Calculated properties

formula, symmetry, case, method, remark, result
tetragonal (P42/nmc) Hf0.5Zr0.5O2 with Ti on 12.5% of the cation sites, -, "clamped to the polar phase's (111) plane at +2% biaxial strain, in its own lowest orientation, one quasi-random Hf14Zr14Ti4O64 cell", r2SCAN+rVV10, "not checked against measurements; the tetragonal cell is distorted, and is tetragonal only on average", "smallest pseudocubic lattice constant 5.036 Å; pseudocubic lattice parameter b_pc, with a_pc ≤ b_pc ≤ c_pc 5.075 Å; longest pseudocubic lattice parameter 5.268 Å"
the aqueous cleavage of the Si-O bond of SiH2(SiH3)-OH (a cluster model of silicon) by OH⁻, -, "3 further explicit waters, etchant at 1 mol/L, associative path", LC-ωPBE-D3(BJ)/SMD//B3LYP-D4, this method missed its lab check; the change with temperature is unreliable, log10 of the per-bond transition state theory rate in s⁻¹ at 80 °C in 1 M etchant 4.2
bixbyite Y2O3, -, "complex formed by N substituting for O and N substituting for O, charge +3, C1 symmetry, local vibrational mode: the only one, mainly a stretch of N-N", HSE06 at r2SCAN's lattice, "its lab check passed, but had no case like this", harmonic vibrational frequency 1992 cm⁻¹
amorphous oxide of In and Zn in the atomic ratio 1:1, -, "In atom (bonded to 5 O at 2.04 to 2.34 Å), defect-free, quenched sample 7", LAK on r2SCAN geometries, "such values missed their lab check, which had only other elements; a learned potential made the glass", ¹¹⁵In nuclear quadrupole coupling constant (C_Q) -343 MHz
α-cristobalite SiO2(101) with a single-silanol density of 4.9 nm⁻², -, "band of the antisymmetric Si-Cl stretch of Cl bonded to Si (3 modes per cell) at the reacting site after the step O-SiMe3* + Si2Cl6 → O-Si(SiCl3)Cl2* + SiMe3Cl (earlier: SiMe3(NMe2) binds at O-H and loses NMe2 as HNMe2; SiCl3 = trichlorosilyl), 1.6 nm² cell", DFT-PBEsol, not checked against measurements; the product may have lower forms, IR intensity per cell with the field normal to the surface 69 km/mol
vacant O site near the junction of HfSiO4 with the (001) surface of Si, -, "2.9 Å into the amorphous HfSiO4 from interface 2, the lower (001) face of Si against HfSiO4, at a site bonded to 3 Hf", TASK, one site in one model; includes a wider rearrangement of the stack; the carrier is trapped on other atoms nearby; not converged with the cell's size; a lower structure may be missing; the same calculation in HSE06 missed its lab check, "spacing of the (q/q−1) and (q+1/q) charge transition levels, U_eff = ε(q/q−1) − ε(q+1/q), at q = +1 -1.28 eV"
Ti 2-mer on clean Ge(100) reconstructed p(2×2) with buckled dimers, -, "lowest form found, including any reaction with the surface", rev-vdW-DF2, "the same calculation in r2SCAN+rVV10 missed its lab check; it reacts with the surface, and a lower structure may well be missing", "energy per atom relative to the bulk metal 0.06 eV; per-atom atomisation energy of the adsorbed cluster into gas-phase atoms, leaving the clean slab 5.32 eV"
gaseous nBu, -, name: butyl radical, binary-encounter-Bethe (BEB) theory on G0W0 levels//ωB97X-D3(BJ), not checked against measurements, energy of the electron-impact ionisation cross-section maximum 72 eV
the reaction SiF2I2* → SiF2I* + I* on Si-terminated Mo5Si3(110), -, -, rev-vdW-DF2, this method missed its lab check, "intrinsic activation energy of the surface step, from the adsorbed reactant 0.14 eV; energy of the activated complex relative to the reactant in the gas phase -0.45 eV"
protonolysis reaction GeCl(NH2)3(g) + NH3(g) → Ge(NH2)4(g) + HCl(g), -, -, transition-state theory with Eckart tunneling on ωB97M-V//ωB97X-D3(BJ), this method missed its lab check on rates, log₁₀[k_∞(100 °C)/(cm³ molec⁻¹ s⁻¹)] -19.4; log₁₀[k_∞(200 °C)/(cm³ molec⁻¹ s⁻¹)] -17.5; log₁₀[k_∞(300 °C)/(cm³ molec⁻¹ s⁻¹)] -16.6; log₁₀[k_∞(400 °C)/(cm³ molec⁻¹ s⁻¹)] -16.2
Re, P63/mmc, "vacancy-mediated Pt diffusion, on Re's site, paired with a vacancy of Re", PBEsol on r2SCAN geometries, not checked against measurements, migration energy for three-dimensional diffusion 2.32 eV; energy of the highest solute–vacancy exchange transition state above the lowest-energy solute–vacancy pair 2.32 eV; solute–vacancy binding enthalpy at 0 K (positive when the pair is bound) 0.12 eV
"fully OH-capped 4H-SiC(0001) surface, one OH per topmost Si", -, "ordered monolayer of the aminosilane C10H12F5NSi (O-H* + R-SiMe2(NMe2) → O-SiMe2R* + HNMe2, R = pentafluorophenyl)", optB88-vdW on rev-vdW-DF2 geometries, this kind of calculation missed its lab check; on the hexagonally stacked one of this polytype's two terraces, SAM packing density with the lowest energy per adsorbate (2.04 vs 2.44 vs 3.05) 2.04 molecules/nm²
a-Si:H with 10 at.% H (H12Si108 model), -, "reaction Si-Si + HCl → Si-Cl + H-Si of one molecule with one Si-Si bond, at one 2.41 Å bond picked as typical, with the attacked Si bonded to 4 Si, and the leaving Si to 4 Si at angles of 90°, 107° and 118° to the bond, with the molecule beside it, before it reacts", r2SCAN+rVV10, a learned potential made the glass, Si(attacked)–Si(leaving) distance 2.41 Å; distance of the molecule's chlorine atom from the attacked silicon atom 3.82 Å; distance between the attacking molecule's chlorine and the transferring hydrogen 1.39 Å; leaving Si–transferred H separation 2.95 Å
the aqueous reaction H2O2 + SiH3(OH) → H2O + SiH2(OH)2, -, "undissociated molecules at 1 mol/L in pure water, no explicit solvent", ωB97M-V/C-PCM//B3LYP-D4, checked against only a few measurements, change in Gibbs energy on reaction at 25 °C -439.1 kJ/mol
c-BN, -, "B on the N site, net spin 2 μB at charge 0 and 1 μB at charge -1", DD-r2SCAN, the spin is unsure, "generalized coordinate change ΔQ, charge states 0/-1 0.67 amu^½ Å; maximum ionic displacement between the 0 and -1 charge states 0.10 Å"
amorphous oxide with a metal composition of In:Ga:Zn = 10:1:1, -, "In atom (neighbours O at 2.09, 2.12, 2.12, 2.13, 2.25 and 2.46 Å; nearest metal In at 3.10 Å; 2.59 Å from the defect) at interstitial H (charge +1; as a hydroxyl; nearest metals In at 2.5 Å, In at 2.6 Å, In at 2.6 Å, In at 2.8 Å and In at 3.1 Å)", DFT-r2SCAN, "not checked against measurements; a learned potential made the glass; includes a lasting rearrangement of the glass; without the cell's charged background, about 0.2 eV higher per unit of positive charge; with the core hole its sign may differ", initial-state chemical shift of the In 1s binding energy from its mean in the defect-free film -0.14 eV; defect-induced initial-state shift in the In 1s binding energy of the same atom 0.20 eV